First-principles data

Task: estimate the r²SCAN+rVV10 result for an unsupported (101) nanosheet comprising 3 cationic layers of m-HfO2 (P21/c) (nothing adsorbed on either face) (remark: this method missed its lab check; the film left that phase as it relaxed, and what it became depends on the search).
Answer: change from the bulk in the spacing between cation layers 1 and 2 (counted from the surface, mean of both faces) -34.7 %

Task: estimate the r²SCAN+rVV10 result for a free-standing (011) film of 12 cation layers cut from polar orthorhombic (Pca21) ZrO2 (polar axis c, with 3 H2O taken up on each face and 1 × (H⁺ taken off on the positive face and H⁺ added on the negative face) per 38 Å² cell) (remark: not checked against measurements).
Answer: change from the bulk in the spacing between cation layers 1 and 2 (counted from the polarization's positive face) -8.3 %, change from the bulk in the spacing between cation layers 2 and 3 (counted from the polarization's positive face) 1.7 %, change from the bulk in the spacing between cation layers 3 and 4 (counted from the polarization's positive face) -1.5 %, change from the bulk in the spacing between cation layers 5 and 6 (counted from the polarization's positive face) -0.4 % and change from the bulk in the spacing between cation layers 6 and 7 (counted from the polarization's positive face) 0.0 %

Q: What does r²SCAN+rVV10 give for a free-standing (110) film of 4 cation layers cut from rutile (P42/mnm) SnO2 (2×1 cell, with 1 × (3 O replaced by 2 N) on each face per 43 Å² cell) (remark: not checked against measurements)?
A: The change from the bulk in the spacing between cation layers 1 and 2 (counted from the surface, mean of both faces) is 0.2 % and the change from the bulk in the spacing between cation layers 2 and 3 (counted from the surface, mean of both faces) is 0.2 %.